A complex of an O interstitial and Nb on the Zr site (O_i–Nb_Zr) in monoclinic zirconium(IV) oxide (charge -2, spin 1/2, about C1 symmetry, nucleus: Nb with 8 O at 2.04 to 2.39 Å, part of the defect and with the most spin) was studied in r²SCAN on HSE06 geometries (remark: transition-metal guests' couplings missed their lab check; the orbital term is left out, and may be large; in a test radical the isotropic part was over 25% off the all-electron value), where its anisotropic hyperfine constant b of ⁹³Nb (A∥ = a + 2b) equals 87.6 MHz.

Within r²SCAN ΔSCF on r²SCAN+rVV10 geometries, a C atom (in a molecule with no bond to the surface; bonded to 3 H and C) of intact adsorbed BuPO3H2 on α-cristobalite SiO2(101) with OSiMe3 and OH coverages of 2.4 and 2.4 nm⁻² (θ = 0.61 nm⁻²) (remark: its lab check passed, but had no case like this; one of several forms of this termination) is found to have an EB(C 1s) (adsorbate-free surface E_vac = 0, calibrated to one experimental line) of 290.07 eV.

The reaction H(g) + Cl* → HCl(g) (abstraction by a radical) at a surface Si atom on otherwise H-covered (0001) surface of 4H-SiC (neighbouring Si atom carrying H, lateral cell area 0.98 nm²) was studied in transition-state theory on rev-vdW-DF2//r²SCAN+rVV10 (remark: r2SCAN+rVV10 missed its lab check on barriers), where its log10(rate/s⁻¹) per free site from the gas at 1 Torr, 1100 °C equals 4.5, its log10(rate/s⁻¹) per free site from the gas at 1 Torr, 1350 °C equals 4.7 and its log10(rate/s⁻¹) per free site from the gas at 1 Torr, 1600 °C equals 4.9.

A complex of H at an interstitial site and a N antisite on the O site (H_i–N_O) in orthorhombic disilicon dinitride oxide (Si2N2O) [Cmc21, no. 36] (minimum-energy configuration at every charge state) was studied in DD-r²SCAN (remark: the pair may not be bound; not checked against measurements), where its (0/2-) level relative to the valence band maximum equals 6.48 eV, its d(ET − EV)/dp, 0/-2 level equals 33 meV/GPa and its shift per unit pressure of the (0/-2) trap depth measured from the conduction band edge, EC − ET equals 30 meV/GPa.

the gas-phase dissociation GeH3(OtBu) → GeH3 + OtBu was studied in CCSD(T)//ωB97X-D3(BJ) (remark: not checked against measurements), where its BDE at 0 K equals 3.83 eV.

Rh at an interstitial site (Rh_i) in m-hafnium(IV) oxide (charge 0, spin 1/2, about C1 symmetry, nucleus: Hf with 7 O at 2.04 to 2.35 Å, 2.9 Å from the atom with the most spin) was studied in HSE (remark: this charge is never the stable one), where its net spin within the atom's Voronoi cell equals -0.008 electrons and its d-orbital spin population in the atom's PAW sphere equals -0.007 electrons.

an N vacancy near the interface of Si3N4 on Si(001) (0.5 Å into the Si from interface 2, at a site bonded to 3 Si) was studied in r²SCAN (remark: one site in one model; the carrier is trapped on other atoms nearby; its rebonding leaves an atom further out short of a bond; not converged with the cell's size; the same calculation in HSE06 missed its lab check), where its effective correlation energy U for defect charge q = 0 equals 0.43 eV.

The reaction Ge-H* + WF6 → Ge-WF5* + HF (ligand exchange on a hydrogen-ended surface) on Ge(111), with one H on each top Ge atom (1.25 nm² slab cell) was studied in r²SCAN+rVV10, where its length of the newly formed W-Ge bond in the product equals 2.63 Å.

Within HSE06-D3(BJ)//r²SCAN+rVV10, the reaction O-H* + WF6 → O-WF5* + HF (first ligand exchange) on hydroxylated (0001) surface of α-Al2O3 with a bridging OH density of 15.3 nm⁻² (1.37 nm² slab cell) (remark: r2SCAN+rVV10 missed its lab check on barriers) is found to have an activation energy of the reverse step, largest rise from a minimum to a saddle of 0.81 eV.

SiH2I2 on Br-covered, Si-terminated TiSi2(111) (C54 phase, Br coverage 8.8 nm⁻²) (simulation cell of 1.36 nm² in the surface plane) was studied in rev-vdW-DF2 (remark: this method missed its lab check on clean surfaces; the surface itself rearranges; the layer rearranges into a lower form than its reference; the layer has a lower arrangement that the search missed; the search may have missed a lower arrangement of the layer; may include a further rebuilding of the surface; the layer is metastable), where its adsorption energy (negative values indicate binding) equals -0.42 eV.

Within r²SCAN, an O atom (bonded to 1 In and 2 Ga; 2.63 Å from the defect) at interstitial H (charge -1; as H on metal; nearest metals Ga at 1.5 Å, In at 2.7 Å, Ga at 2.8 Å, Ga at 3.5 Å and Ga at 3.6 Å) in amorphous In-Ga oxide (In:Ga = 1:2) (remark: not checked against measurements; a learned potential made the glass; usually not the lowest form at this charge; includes a lasting rearrangement of the glass; without the cell's charged background, about 0.2 eV higher per unit of positive charge; with the core hole its sign may differ) is found to have an initial-state O 1s core-level binding energy shift relative to the O average in the defect-free film of -0.24 eV and a change in the atom's initial-state O 1s binding energy on introducing the defect of 0.16 eV.

Sn on the La site (Sn_La) in hexagonal lanthanum sesquioxide [P-3m1, no. 164] (spin-polarized, total moment 1 μB at charge state 0 and 0 μB at charge state -1) was studied in HSE (remark: one charge is never the lowest (negative U)), where its (0/-) level relative to the valence band maximum equals 2.64 eV and its (0/-) level's depth below the conduction band minimum equals 2.60 eV.